Simulation summary

3-hexyne adsorbed on amorphous SiO2 with 4.1 OH per nm², coverage 0.69 per nm², intact
functional: r²SCAN+rVV10
remark: one small patch, and a learned potential made the glass; the surface is metastable, as it has a lower form
energy cost of deforming the surface to its adsorbed geometry: 0.12 eV
adsorbate distortion energy: 0.01 eV
adsorbate-slab interaction energy, excluding deformation energies: -1.01 eV
nonlocal dispersion contribution to the adsorption energy: -0.33 eV